First-principles data

Pb2Te3 (space group R-3m) by LDA → density of states N(E) averaged over approximately E$_F$ ± 0.2 eV 0.774 states/eV per atom
LaNiGa$_5$ (space group P4/mmm) by WC → density of states N(E) averaged over approximately E$_F$ ± 0.2 eV 0.416 states/eV per atom